Task: estimate the AM05 result for the (11-20) NiPt surface (P-6m2) (6.7 Å thick layer).
Answer: work function 4.58 eV

Q: What does DFT-r2SCAN give for the (1 0 0) La2Ni2In surface (P4/mbm) (7.5 Å thick layer)?
A: The surface energy is 1.11 J/m2.

Q: What does DFT-PBEsol give for In2AlSb2As (Imm2)?
A: The volume is 30.4 Å³/atom.

Task: estimate the r2SCAN+D3(BJ) result for InGa5Se6 (Cm).
Answer: mean spacing of the layers 8.102 Å

Task: estimate the DFT-PBE result for Hf2TiVO8 (Pm).
Answer: largest spin moment on one atom 0.940 μB

Task: estimate the DFT-r2SCAN result for V_Zr^{0} in ZrWN2 (P-6m2) (32-atom supercell, elemental reference states) (remark: doubtful: it includes the strain energy of another functional's geometry).
Answer: defect formation energy 2.44 eV

Q: What does DFT-r2SCAN give for Sc3AlInN5 (Cmcm)?
A: The energy of formation is -1.50 eV/atom.

Task: estimate the r2SCAN+SOC result for Sb_Si (10-fold site) in pentatantalum trisilicide (Fmmm) (site fraction 1/12).
Answer: density of states within about 0.4 eV of the Fermi level 0.359 states/eV per atom

Task: estimate the DFT-PBEsol result for the (100) surface of monoclinic CoGe (C2/m) (5.6 Å film).
Answer: work function 4.52 eV

Experimentally, HfO2 (phase not stated) has an electron affinity of 2.5 eV.
Q: What does HSE06@PBE give for the (1 0 0) t-hafnium(IV) oxide surface (8.9 Å thick layer)?
A: The electron affinity is 1.37 eV.

Task: estimate the mBJ result for InGaScAlO6 (Cm).
Answer: mean electron mass 0.45 m_e

Task: estimate the DFT-r2SCAN result for a neutral Al vacancy (next to 6 Al and 4 Ir) in MoRu2Ir2Al4 (P3m1) (36-atom cell, from the pure elements) (remark: doubtful: a label or description may not fit the structure that was computed).
Answer: defect formation energy 1.60 eV

Q: What does SCAN give for Pb_Ag^{0} (6-fold site) in Ag5Pb2O6 (P-31m) (periodic cell with 26 atoms)?
A: The density of states within about 0.4 eV of the Fermi level is 0.174 states/eV per atom.

Q: What does DFT-r2SCAN give for the (10-10) Lu4IrCuZn2 surface (R-3m) (5.5 Å thick layer)?
A: The work function is 3.43 eV.

Q: What does DFT-PBEsol give for Cu2SnBi (P-6m2)?
A: The energy of formation is 0.02 eV/atom.

Q: What does DFT-r2SCAN give for the (0 1 0) MoPt2-type VPt2 surface (7.6 Å thick layer)?
A: The work function is 4.80 eV.